| Formula | Symmetry | System | Theory | Remark | Result |
|---|---|---|---|---|---|
| niobium–iodine neutral-atom pair in isolation | - | lowest state found, impact parameter b = 0, vs. E_cm | scalar-relativistic ωB97M-V | not checked against measurements | distance of closest approach at 1000 eV 0.708 Å; distance of closest approach at 3000 eV 0.506 Å |
| RuO⁻ + Cl dissociation channel of electron attachment to an isolated RuOCl molecule | - | - | CCSD(T)//ωB97X-D3(BJ) | not checked against measurements; some of this molecule's thresholds have a large triples correction; a ground state's spin is unsure | thermodynamic threshold (T = 0 K) 2.16 eV |
| the reaction ZnI* → Zn* + I* on Mo(110) | - | - | optB88-vdW//rev-vdW-DF2 | the same calculation in rev-vdW-DF2 missed its lab check; a bond is so stretched that an adsorbate may be little more than its pieces; the path may rise further; the barrier may be far too high, as the path may not begin at the reactant's lowest pose; the path may not begin at the reactant's pose; only an estimate, as no saddle converged | activation energy from the adsorbed reactant 0.89 eV |
| α-cristobalite SiO2(101) with 4.9 single silanols per nm² | - | reaction O-GaEt2* → O-GaHEt* + CH2=CH2 (β-hydride elimination; following O-H* + GaEt3 → O-GaEt2* + C2H6; the grafted Ga is bonded to one O and one OH of the surface), 1.63 nm² cell | ωB97M-V//r2SCAN+rVV10 | not checked against measurements | overall reaction energy, products separated 1.79 eV; reaction energy to separated products at the most favourable site found 1.38 eV; reaction energy to the adsorbed products, before desorption 1.34 eV; ΔE_des of the gaseous product 0.45 eV |
| chlorine–selenium neutral-atom pair in isolation | - | lowest unrestricted SCF solution located | scalar-relativistic PBE0 | unlike r2SCAN's | net unpaired electron count at an internuclear distance of 0.8 Å 1 |
| β-silicon nitride | - | O_N–Ge_Si, charge 0, spin 1/2, on the N site with 3 Si at a mean 1.73 Å, about Cs symmetry, nucleus: N with 3 Si at 1.74 Å, 3.76 Å from the atom with the most spin | PBEsol on HSE06 geometries | this charge is never the stable one | a_iso(¹⁴N) 1.17 MHz; nitrogen-14 anisotropic hyperfine parameter (A∥ − a)/2 0.69 MHz; ¹⁴N NQCC -2.22 MHz; local spin population from Voronoi analysis 0.021 electrons |
| S substituting for Si at the coincidence interface of C54 TiSi2(001) with bcc Ta(110) | - | substituting for Si 0.6 Å from the interface plane, one solute atom per 1.18 nm², matched at 6:15 surface cells, rotated by 10.7°, Ta strained by 1.6% and 0.2%, with a the shortest axis and c the longest | DFT (r2SCAN) | not checked against measurements; an idealized interface, with no sites tried inside the Ta | segregation energy relative to a substitutional site in bulk TiSi2 (negative = favorable segregation) -0.60 eV |
| AlH(CH3)2Br* dissociation to AlH(CH3)2* + Br* on the Al3Sc(111) surface exposing both Al and Sc | - | - | harmonic transition-state theory on r2SCAN+rVV10//rev-vdW-DF2 | the same calculation in rev-vdW-DF2 missed its lab check on barriers; no saddle, as the path falls straight to the products | 200 °C forward rate constant, log10(k/s⁻¹) 12.2; 300 °C forward rate constant, log10(k/s⁻¹) 12.1; 400 °C forward rate constant, log10(k/s⁻¹) 12.0; log10 of the reverse reaction rate per site in s⁻¹ at unit coverages and 300 °C 9.7 |
| Ir | Fm-3m | free-standing 2.32 nm thick (110) film, 17 atomic layers, 300 K, current along [1-10] | PBEsol on rescaled r2SCAN geometries | not checked against measurements | ballistic conductance normalised to width 46.7 G₀/nm; Sharvin conductance per unit cross section G_Sh/A 1.57 ×10¹⁵ S/m²; conductance per unit cross section relative to bulk in the ballistic limit 0.768; conductivity normalised by its bulk value at the same constant τ 0.582 |
| thermal ALD of Rh on Rh(111) from [RhCl(CO)2]2, then H2O2 | - | doses: 10 Pa for 2 s then 100 Pa for 10 s, with 5 s purges | a mean-field microkinetic model on r2SCAN+rVV10//rev-vdW-DF2 (worse than guessing on published processes) | this model missed its lab check; the model has no sink for the precursor's carbon, so any that stays limits growth; the slab's lower magnetic state isn't used; no growth of Rh; that may be false, as this functional puts deposition too far uphill | net areal density of Rh atoms added per cycle at 100 °C 0.00 atoms/nm² |
| amorphous Al2O3 with 7.2 OH per nm² | - | reaction [C6H6N]* + Ru(EtCp)2 → EtCp* + [C6H6N]Ru(EtCp) (Ru(EtCp)2 = bis(ethylcyclopentadienyl)ruthenium) at a full inhibitor layer of aniline (bound by aniline + OH* → C6H6N* + H2O; 4.5 per nm²), 1.11 nm² cell, gas at 10 Pa | transition-state theory on r2SCAN+rVV10 | not checked against measurements; a surface atom is drawn up, over an unknown barrier; an inhibitor lifts off the surface, over an unknown barrier; from a constrained structure, not a true saddle; one patch of a glass that a learned potential made; the slab has a lower form; with estimated vibrations | Arrhenius activation energy of the reaction from the adsorbed state at 250 °C 6.11 eV; log10 of the first-order pre-exponential factor for reaction of the adsorbed species in s⁻¹ at 250 °C 11.9; log10 k_fwd (k_fwd in s⁻¹, adsorbed reactant) at 250 °C -47.0; log10 of the reaction probability per surface collision at 250 °C -59.8 |
| monoclinic zirconia | - | point defect Mo_Zr, spin magnetic moments of 1 and 2 μB in charge states +1 and 0, respectively | HISS | such values missed their lab check | Franck–Condon shift d_FC in charge state +1, from the geometry of charge state 0 1.07 eV; Huang–Rhys factor in charge state +1, starting from the geometry of charge state 0 19; effective vibrational quantum ħΩ at charge +1 along the generalized coordinate Q between charge states +1 and 0 50 meV; Franck–Condon shift d_FC in charge state 0, from the geometry of charge state +1 1.16 eV; Huang–Rhys factor in charge state 0, starting from the geometry of charge state +1 21; effective vibrational quantum ħΩ at charge 0 along the generalized coordinate Q between charge states +1 and 0 49 meV |
| one N atom replacing one O atom in amorphous In-Zn oxide (In:Zn atomic ratio 5:1) | - | parent site O, CN = 3: Zn (1.90 Å), In (2.09 Å), In (2.22 Å) | HSE06 (relaxed in HSE06) | a learned potential made the glass; not checked against measurements, and a related check on crystals missed; one site in one model | effective U of the defect 0.16 eV |
| Cu at the Σ7 (0001) twist GB in hcp Ru | - | 1 solute atom per 1.33 nm² | DFT-PBEsol | the same calculation in r2SCAN missed its lab check | lowest segregation energy, referenced to a substitutional site in bulk Ru (negative values favour segregation) -0.58 eV |
| gaseous RuO(OH) | - | name: hydroxooxoruthenium | ωB97M-V//ωB97X-D3(BJ) | a ground state's spin is unsure | energy change of the cation on relaxation from the neutral geometry -0.14 eV; E(anion//anion) − E(anion//neutral) -0.10 eV |
| bare anatase TiO2(101) | - | etch step *OH + *OH → *O + H2O(g) (H2O forming from OH and a neighbouring OH; once the site has reacted with 2 HF), 1.16 nm² cell | ωB97M-V//r2SCAN+rVV10 | not checked against measurements; the initial surface may have a lower form | ΔE_rxn including desorption of the products 1.17 eV; reaction energy to the adsorbed products, before desorption 0.40 eV |
| gas-phase ligand exchange Al(CH3)2Cl + AlCl3 → Al(CH3)Cl2 + Al(CH3)Cl2 | - | - | ωB97X-D3(BJ) | - | R_Al–C (reacting bond in reactant 1) 1.94 Å; MBO of the reacting Al–C bond in reactant 1 1.10; Hirshfeld partial charge on the Al atom of the first reactant 0.58 e; separation between the Al and Cl atoms of the second reactant's reacting bond 2.07 Å; Al–Cl Mayer bond order in the second reactant (reacting bond) 1.27; Hirshfeld charge of the aluminum atom in the second reactant 0.54 e |
| a-GaZnO (Ga:Zn = 5:1) | - | O atom (neighbours Ga at 1.91 Å (which has 5 O), Ga at 1.92 Å (5 O), Zn at 2.02 Å (5 O); 2.94 Å from the defect) at an O vacancy (charge 0; the missing O was bonded to 2 Ga and 2 Zn; nearest metals Ga at 1.5 Å, Ga at 1.7 Å, Zn at 2.5 Å, Zn at 2.6 Å and Ga at 3.3 Å) | HSE06 on r2SCAN geometries | such values missed their lab check; a learned potential made the glass | ¹⁷O quadrupolar coupling constant C_Q -2.46 MHz; EFG asymmetry parameter η 0.21 |
| amorphous oxide with a metal composition of In:Ga:Zn = 2:1:1 | - | O atom (bonded to 2 In and 1 Ga at 1.84 to 2.15 Å), quenched sample no. 3, free of defects | LAK on r2SCAN geometries | such values missed their lab check; a learned potential made the glass | ¹⁷O quadrupolar coupling constant C_Q 5.25 MHz |
| Cu atom occupying an Zr site in amorphous Ni50Zr50 | - | mean value over the sites sampled | RPBE on r2SCAN geometries | not checked against measurements; a learned potential made the glass; only 1 site gave a value; sites were chosen for an easy hop of the host's atom | impurity–vacancy binding energy with a neighboring V_Zr (positive values mean attraction) -0.17 eV; vacancy-mediated migration barrier into an adjacent Zr vacancy 0.41 eV |
| H at an O vacancy site in amorphous In Ga oxide with In and Ga in the atomic ratio 1:1 | - | 24 electron-trapping sites sampled, Fermi level at the CBM | DD-PBE0 | a learned potential made the glass; not checked against measurements | percentage of sites favoring the +1 charge state energetically 88 %; percentage of sites favoring the -1 charge state energetically 12 % |
| a 4-layer stack of BN in Ab Bc Cb Bc stacking | - | sites lettered from the bottom, anions in capitals | optB86b-vdW | not checked against measurements | E_VBM − E_vac (top side) -5.864 eV; conduction band edge E_c relative to the vacuum level on the upper side -1.740 eV |
| Ce-doped m-ZrO2 (P21/c), 6.25 cat% Ce | - | Zr30Ce2O64 SQS supercell, one configuration, matched to the polar phase's (001) plane at 0% biaxial strain, own lowest-energy orientation | r2SCAN+rVV10 | - | average Born effective charge of Ce 5.55 e; average Born effective charge of Zr 5.33 e; average Born effective charge of O -2.67 e |
| the gas-phase dissociative electron attachment e⁻ + AsHF2 → AsF2⁻ + H | - | - | B2GP-PLYP-D3(BJ)//ωB97X-D3(BJ) | not checked against measurements | thermodynamic threshold (T = 0 K) 1.68 eV |
| SiH3OCH(CH2N(CH3)2)(CH3)(ad) → dmap(ad) + SiH3(ad) on the Ni/Si termination of NiSi(111) | - | dmap: 1-dimethylamino-2-propoxide | harmonic transition-state theory on r2SCAN+rVV10//rev-vdW-DF2 | the same calculation in rev-vdW-DF2 missed its lab check on barriers; the path may rise further; it probably has a faster way to split; only an estimate, as no saddle converged | 200 °C forward rate constant, log10(k/s⁻¹) 6.9; 300 °C forward rate constant, log10(k/s⁻¹) 7.6; 400 °C forward rate constant, log10(k/s⁻¹) 8.1; log10 of the reverse reaction rate per site in s⁻¹ at unit coverages and 300 °C -4.0; log10 of the reaction probability per incident gas molecule at 300 °C -0.1 |
| amorphous InGaZnO4 generated with a cooling rate of 270 K/ps | - | O atom (bonded to 1 In and 2 Ga; 3.97 Å from the defect) at interstitial H (charge -1; as H on metal; nearest metals In at 1.8 Å, Zn at 2.1 Å, In at 2.8 Å, Ga at 3.1 Å and Zn at 3.3 Å) | HSE06 on r2SCAN geometries | such values missed their lab check; a learned potential made the glass; usually not the lowest form at this charge; includes a lasting rearrangement of the glass | ¹⁷O quadrupolar coupling constant C_Q 5.35 MHz |
| a-HfO2 with OH coverage of 6.7 nm⁻² | - | C atom (bonded to 3 H and Al; C-Al 1.96 Å) of intact adsorbed AlMe3, coverage 0.84 × 10¹⁴ cm⁻² | HSE06 ΔSCF on r2SCAN+rVV10 geometries | not checked against measurements; one small patch, and a learned potential made the glass; a bond of the surface opens | C 1s core-electron binding energy shift (ΔCEBE) relative to C attached to 3 H and Al in an isolated Al(CH3)3 molecule -1.67 eV |
| Pca2₁ HfO2 with 12.5% Ti on the cation sites | - | biaxially strained (0%) (001) film, one Hf28Ti4O64 special quasi-random supercell, monodomain state, direction 1 the long axis and direction 3 the polar axis, with P measured from fluorite | DFT (r2SCAN) | not checked against measurements | effective piezoelectric coefficient d33,f of a clamped film along the film normal -5.80 pm/V |
| a-In-Ga-O (In:Ga = 1:2) containing an H_i defect | - | 5 sites averaged, 2 In around the site | hybrid DFT (HSE06) | a learned potential made the glass; not checked against measurements; in r2SCAN it would probably ionise first at some sites; a larger cell would probably lower r2SCAN's barrier at most sites | lowest E_b, metal-bound H → OH, single hop, charge -1 1.06 eV |
| amorphous oxide with a metal composition of In:Ga:Zn = 3:2:1 | - | O atom (bonded to 3 In and 1 Ga; 3.29 Å from the defect) at an O vacancy (charge 0; the missing O was bonded to 2 In and 1 Ga; nearest metals In at 1.8 Å, In at 2.3 Å, Ga at 2.6 Å, Ga at 3.0 Å and Ga at 3.3 Å) | LAK on r2SCAN geometries | such values missed their lab check; a learned potential made the glass; it may ionize in a larger cell | ¹⁷O quadrupolar coupling constant C_Q 1.86 MHz |
| WSi2 (tungsten disilicide) | #139 | isolated [001] wire in vacuum, 0.63 nm in diameter,, 18-atom W6Si12 repeat unit, axial transport at 300 K | RPBE on rescaled r2SCAN geometries | not checked against measurements | ballistic conductance at E − E_F = -0.2 eV 2.67 G₀; ballistic conductance at E − E_F = -0.1 eV 2.45 G₀; ballistic conductance at E − E_F = +0.1 eV 1.82 G₀; ballistic conductance at E − E_F = +0.2 eV 1.98 G₀ |
| amorphous SiCN:H dielectric whose H atomic fraction is 39% (represented by Si36N22C28H54) | - | reaction Si-C + CH3OH → Si-OCH3 + H-C of one molecule with one Si-C bond, for one representative 1.9 Å Si–C bond, attacked Si coordinated by 1 N and 3 C, leaving C by 1 H and 3 Si, at 104°, 110° and 121° to the breaking bond | PBE0-D3(BJ) on r2SCAN+rVV10 geometries | barely checked against measurements; the glass is a bond-switching model; probably about 0.2 eV too low, to judge by coupled cluster on molecules | barrier height ΔE‡ relative to the infinitely separated molecule and glass 2.70 eV; activation energy relative to the molecule's lowest-energy state next to the bond 3.23 eV |